formula; case; theory; remark; result
2×1-reconstructed Si(100) with both atoms of each dimer terminated by one Cl apiece; (dimethylamino)trimethylsilane adsorbed, 1.18 nm² supercell; r2SCAN+rVV10; -; closest approach of the molecule's N to any surface Cl atom 3.03 angstrom
the reaction EtCpH* → (EtCp)* + H* on Ir(211); EtCpH: 1-ethylcyclopentadiene; optB88-vdW//rev-vdW-DF2; not checked against measurements; reaction energy relative to isolated adsorbed species, without coadsorbate interactions -0.24 eV